With r2SCAN+rVV10//rev-vdW-DF2, we obtain for HI/TiSi(210) (Si termination, lattice parameters b < c < a) (remark: the same calculation in rev-vdW-DF2 missed its lab check on binding energies) a harmonic Gibbs free energy of adsorption at 10 Pa and 200 °C of 0.40 eV, a harmonic Gibbs free energy of adsorption at 10 Pa and 300 °C of 0.62 eV and a harmonic Gibbs free energy of adsorption at 10 Pa and 400 °C of 0.83 eV.